DFT results

We ran r2SCAN + spin-orbit coupling on MgMnNi2C (space group P4/mmm, tetragonal) and found that its Mn orbital moment for magnetization along the c axis is 0.011 μB and its manganese orbital moment m_orb for S ∥ a is 0.014 μB.
When LaZrCo10 (space group Pmmm, orthorhombic) is calculated with r2SCAN + spin-orbit coupling, the lanthanum orbital moment m_orb for S ∥ a is -0.025 μB, the zirconium orbital moment m_orb for S ∥ a is -0.028 μB, the La orbital moment for magnetization along the c axis is -0.018 μB and the Zr orbital moment for magnetization along the c axis is -0.032 μB.
We ran r2SCAN + spin-orbit coupling on RhPt3 (space group Pmmm, orthorhombic) and found that its rhodium orbital moment m_orb for S ∥ a is 0.018 μB and its orbital moment μ_L of Rh for b-axis magnetisation is 0.065 μB.
We ran r2SCAN + spin-orbit coupling on Ca2MgRhO6 (space group C2/m) and found that its μ_orb of Rh (spins ∥ [−0.07 1 0.47]) is 0.009 μB and its μ_orb of Rh (spins ∥ [0.43 −0.26 1]) is 0.011 μB.
When FeNi9Sb2 (space group P4/mmm) is calculated with r2SCAN + spin-orbit coupling, the Fe orbital moment for magnetization along the c axis is 0.051 μB and the iron orbital moment m_orb for S ∥ a is 0.053 μB.
When CrNiRh2 (space group P4/mmm, tetragonal) is calculated with r2SCAN + spin-orbit coupling, the Cr orbital moment for magnetization along the c axis is -0.007 μB, the Rh orbital moment for magnetization along the c axis is 0.058 μB and the rhodium orbital moment m_orb for S ∥ a is 0.063 μB.
When Co2Ni5Pt (space group Immm, orthorhombic) is calculated with r2SCAN + spin-orbit coupling, the Pt orbital moment for magnetization along the c axis is 0.086 μB and the cobalt orbital moment m_orb for S ∥ a is 0.061 μB.
We ran r2SCAN + spin-orbit coupling on zeta-Mn2N (space group Pbcn) and found that its μ_orb of Mn (spins ∥ [0 0.43 1]) is 0.003 μB and its manganese orbital moment m_orb for S ∥ a is 0.004 μB.
When Fe2CoPdN (space group P4/mmm) is calculated with r2SCAN + spin-orbit coupling, the Fe orbital moment for magnetization along the c axis is 0.059 μB, the Pd orbital moment for magnetization along the c axis is 0.039 μB and the iron orbital moment m_orb for S ∥ a is 0.057 μB.
We ran r2SCAN + spin-orbit coupling on MnCoSn4 (space group I422) and found that its Mn orbital moment for magnetization along the c axis is 0.025 μB and its manganese orbital moment m_orb for S ∥ a is 0.032 μB.
We ran r2SCAN + spin-orbit coupling on CaMnAl4 (space group Pmma) and found that its orbital moment μ_L of Mn for b-axis magnetisation is 0.021 μB and its manganese orbital moment m_orb for S ∥ a is 0.020 μB.
We ran r2SCAN + spin-orbit coupling on TiCrGe (space group I4/mmm) and found that its Cr orbital moment for magnetization along the c axis is -0.012 μB and its chromium orbital moment m_orb for S ∥ a is -0.012 μB.
We ran r2SCAN + spin-orbit coupling on W3MnIr4 (space group I4/mmm, tetragonal) and found that its Mn orbital moment for magnetization along [110] is 0.040 μB.
When Zr4MnRu3 (space group P4/mmm, tetragonal) is calculated with r2SCAN + spin-orbit coupling, the Mn orbital moment for magnetization along the c axis is 0.001 μB and the manganese orbital moment m_orb for S ∥ a is 0.003 μB.
When potassium tetrafluoroferrate(III) (KFeF4) (space group Cmcm, orthorhombic) is calculated with r2SCAN + spin-orbit coupling, the μ_orb of Fe (spins ∥ [0.15 1 0]) is 0.011 μB and the Fe orbital moment for magnetization along the c axis is 0.013 μB.
We ran r2SCAN + spin-orbit coupling on Fe2Ni5Si (space group Pbam, orthorhombic) and found that its Fe orbital moment for magnetization along the c axis is 0.060 μB, its Si orbital moment for magnetization along the c axis is -0.002 μB, its orbital moment μ_L of Fe for b-axis magnetisation is 0.061 μB and its orbital moment μ_L of Si for b-axis magnetisation is -0.002 μB.